formula, case, theory, remark, energy of the heaped or upright form less the flat-lying form [eV]
"3-atom Ru cluster on TiN(111), with a full layer of O in the places of the next N, and H on one O in three", unreacted with the surface, DFT-PBEsol, the same calculation in r2SCAN+rVV10 missed its lab check; rests on an intact structure that is metastable against reacting with the surface; its magnetic state differs between methods; an idealized termination, -0.50